Simulation summary

Q: What does PBEsol, fully quasi-harmonic give for Pd<sub>2</sub>Cd<sub>2</sub>In (space group #127)?
A: The mean linear thermal expansion coefficient at 300 K (full QHA, PBEsol) is 13.7 ppm/°C.

Task: estimate the r2SCAN+rVV10 result for K<sub>2</sub>CuGaP<sub>2</sub> (space group #72).
Answer: calculated Kane parameter E<sub>p</sub> for the transition across the lowest direct bandgap 0.00 eV

Q: What does r2SCAN give for TcOs<sub>3</sub>Pt<sub>2</sub>Be<sub>2</sub> (space group #99)?
A: The R(58.4 nm) from TDDFT is 32.2 %, the R(30.4 nm) from TDDFT is 1.25 %, the TDDFT absorption depth at 58.4 nm is 4.4 nm and the TDDFT absorption depth at 30.4 nm is 16.7 nm.

In experiments on CdSnAs2 (I-42d), the density is 5.72 g/cm³ (chalcopyrite).
Q: What does r2SCAN give for chalcopyrite cadmium tin arsenide?
A: The D<sub>calc</sub> is 5.57 g/cm³, the decomposition energy (negative if stable) is -63 meV/atom, the cohesive energy E<sub>c</sub> is 2.72 eV per atom and the electronic DOS g(E<sub>F</sub>) is 0.00 per eV per atom.